Calculated properties

Compound & Symmetry & Case & Theory & Remark & Result \\
\hline
ordered Na0.5Li0.5YCl4 & Cmmm, No. 65 & - & r²SCAN+rVV10 shifted to the HSE06 gap & - & refractive index at long wavelengths 1.71; electronic permittivity 2.94; refractive index at 589 nm 1.74; birefringence at long wavelengths 0.057; birefringence at 589 nm 0.063; Abbe number 40 \\
SrAu2Zn2 & I4/mmm, No. 139 & - & DFT-r2SCAN & metallic, and in good metals electrons carry most of the heat & electronic thermal conductivity by Wiedemann Franz at 300 K 50 W/(m K); bulk over shear modulus 4.50; longitudinal sound speed 3.12 km/s; transverse sound speed 1.29 km/s; mean sound speed 1.46 km/s; Debye temperature 157 K; minimum lattice thermal conductivity 0.41 W/(m K) \\
NiRh2Cu & I-4m2, No. 119 & - & DFT-r2SCAN & - & quadrupole coupling size (Cu) 7.91 MHz; highest NQR line (Cu) 3.95 MHz \\
Ba8CaB6N12 & Pm-3m, No. 221 & - & DFT-HSE06 & - & calculated band gap with spin-orbit coupling 3.19 eV \\
LaZrSb & I4/mmm & - & r²SCAN+rVV10 & - & resistivity times mean free path along worst axis 107 ×10⁻¹⁶ Ω m² \\
Fr3LiIrO4 & C2/c, No. 15 & - & DFT-r2SCAN & - & electrons per atom (filled shells, Ir 5d) 6.7; band centre from the valence band top (filled shells, Ir 5d) -3.61 eV; electrons per atom (filled shells, O 2p) 5.1; band centre from the valence band top (filled shells, O 2p) -2.85 eV \\
ordered CaCu2Ge0.5Si1.5 & P-4m2, No. 115 & - & DFT-r2SCAN & - & interband ε2 (3 eV) 11; interband ε2 (5 eV) 8.2 \\
BaZnF6 & R-3m, No. 166 & - & DFT-r2SCAN & - & shear modulus 21.9 GPa; Young's modulus 58.1 GPa; Poisson ratio 0.33; density 4.68 g/cm³; hydrostatic bulk modulus 55.3 GPa; universal anisotropy index 1.0 \\
perovskite YbNiO3 & P21/c, No. 14 & - & r²SCAN+U & - & nearest neighbours (Ni–O) 1.89 Å; nearest neighbours (Yb–O) 2.20 Å \\
Cr3IrN & Pm-3m, No. 221 & - & DFT-r2SCAN & metallic, and in good metals electrons carry most of the heat & bulk over shear modulus 1.38; longitudinal sound speed 6.10 km/s; transverse sound speed 3.70 km/s; mean sound speed 4.09 km/s; Debye temperature 536 K; minimum lattice thermal conductivity 1.5 W/(m K) \\
CdAsO2F & P21/m & - & r²SCAN shifted to the HSE06 gap & - & onset of direct absorption at 1 per μm 3.70 eV; calculated onset above band gap 0.26 eV; onset of direct absorption at 10 per μm 5.68 eV; direct absorption at 589 nm 0.00 per μm; efficiency of an ideal solar cell 0.5 μm thick by direct absorption 0.6 % \\
Ba3Cu4Si4 & C2/m, No. 12 & - & DFT-r2SCAN & - & mean Bader basin volume (Ba) 26.0 Å³; mean Bader basin volume (Cu) 18.2 Å³; mean Bader basin volume (Si) 23.7 Å³ \\
ScAgIn & P-6m2, No. 187 & - & DFT-r2SCAN & - & interband ε2 (3 eV) 11; interband ε2 (5 eV) 7.1 \\
C10H5IO3 & P-1, No. 2 & - & r²SCAN+rVV10 & - & bulk over shear modulus 2.54; longitudinal sound speed 3.16 km/s; transverse sound speed 1.61 km/s; mean sound speed 1.80 km/s; Debye temperature 239 K; minimum lattice thermal conductivity 0.71 W/(m K) \\
Ba2TaAs3 & Cmce, No. 64 & - & r²SCAN+rVV10 & - & electron mass (along a) 0.13 m_e; electron mass (along c) 0.92 m_e; electron mass (along b) 2.2 m_e \\
Hf2CoRhAs2 & Pm, No. 6 & - & DFT-r2SCAN & - & volume 17.2 Å³/atom \\
Ag2BiAsTe4 & P2/m & - & r²SCAN+rVV10 & - & plasma frequency 2.11 eV; rms Fermi velocity 4.95 ×10⁵ m/s; resistivity times mean free path 59.3 ×10⁻¹⁶ Ω m²; lowest plasma frequency 2.02 eV; highest plasma frequency 2.26 eV; resistivity times mean free path along best axis 54.1 ×10⁻¹⁶ Ω m² \\
Tl2Ag3(PO4)3 & C2/c, No. 15 & - & DFT-r2SCAN & - & mean Bader charge (Tl) 1.81 e; mean Bader charge (Ag) 0.75 e; mean Bader charge (P) 3.85 e; mean Bader charge (O) -1.45 e \\
Na2PaSnSe4 & P2/m, No. 10 & 119Sn Mössbauer spectrum & r²SCAN+rVV10 & - & isomer shift against CaSnO3 or SnO2 (Sn) 3.89 mm/s; quadrupole splitting (Sn) -0.15 mm/s; field gradient Vzz (Sn) 1.73 ×10²¹ V/m²; field gradient's asymmetry (Sn) 0.28 \\
C12H14N4O3 & P-1, No. 2 & - & r²SCAN+rVV10 & - & bulk over shear modulus 2.58; longitudinal sound speed 3.61 km/s; transverse sound speed 1.83 km/s; mean sound speed 2.05 km/s; Debye temperature 292 K; minimum lattice thermal conductivity 0.93 W/(m K) \\
CaAl2P2 & P63/mmc, No. 194 & - & DFT-r2SCAN & - & volume 21.3 Å³/atom \\
BiF4 & I41/amd, No. 141 & - & DFT-r2SCAN & - & resistivity times mean free path along worst axis 161 ×10⁻¹⁶ Ω m² \\
Fe3Ni13 & Amm2 & - & DFT-r2SCAN & - & nearest neighbours (Fe–Ni) 2.42 Å; nearest neighbours (Ni–Ni) 2.46 Å \\
Ce2AlGe6 & C2/m, No. 12 & - & DFT-r2SCAN & - & formation energy -0.49 eV/atom \\